First-principles data

Formula & Space group & Case & Theory & Result \\
\hline
Ag2CrFS2 & P-3m1, No. 164 & - & r2SCAN meta-GGA & average volume per atom 16.4 Å3/atom \\
Al3BC3 & P63cm, No. 185 & at a temperature of 600 K & r2SCAN meta-GGA & percentage ratio of third-order to harmonic forces under classical thermal sampling 19; 100 × τ_4ph⁻¹/τ_total⁻¹ for heat-carrying modes 9; 100 × κ_C/(κ_P + κ_C) 7 \\
CaGaN & P4/nmm, No. 129 & conduction electrons & HSE06 + SOC & highest power factor normalised by the relaxation time at 300 K 0.81 ×10¹⁰ W/(m K² s); highest power factor normalised by the relaxation time at 600 K 2.6 ×10¹⁰ W/(m K² s); highest power factor normalised by the relaxation time at 900 K 6.0 ×10¹⁰ W/(m K² s) \\
hexagonal caesium nickel fluoride & - & - & r2SCAN+U and HSE06 & static relative permittivity 8.3 \\